Simulation summary

Q: What does PBEsol on HSE06 geometries give for Ti at the Si position complexed with a Si antisite on the N site in β-trisilicon tetranitride (P63/m) (charge 0, spin 1/2, on the N site with 3 Si at a mean 1.73 Å, about Cs symmetry, nucleus: Ti with 4 N at 2.15 to 2.52 Å and 1 Si at 2.32 Å, part of the defect and with the most spin) (remark: transition-metal guests' couplings missed their lab check; the orbital term is left out, and may be large)?
A: The ⁴⁷Ti anisotropic hyperfine coupling b (A∥ = a + 2b) is 10.7 MHz.

Q: What does r2SCAN on HSE06 geometries give for Ti on Hf's site next to a vacancy of O in HfO2 (Pca21) (charge -2, spin 1, on the O site with 4 Hf at a mean 2.18 Å, about C1 symmetry, nucleus: Ti with 6 O at 2.19 to 2.36 Å, part of the defect and with the most spin) (remark: transition-metal guests' couplings missed their lab check; the electron may be partly the host's own; the orbital term is left out, and may be large; in a test radical the isotropic part was over 25% off the all-electron value)?
A: The ⁴⁷Ti anisotropic hyperfine coupling b (A∥ = a + 2b) is -2.88 MHz.

Task: estimate the hybrid DFT (HSE06) result for Zr at the Al position complexed with Ti at the Al position in aluminium nitride (charge +1, spin 1/2, about Cs symmetry, nucleus: Ti with 4 N at 1.94 to 2.07 Å, part of the defect and with the most spin) (remark: transition-metal guests' couplings missed their lab check; the orbital term is left out, and may be large).
Answer: ⁴⁷Ti anisotropic hyperfine coupling b (A∥ = a + 2b) 14.3 MHz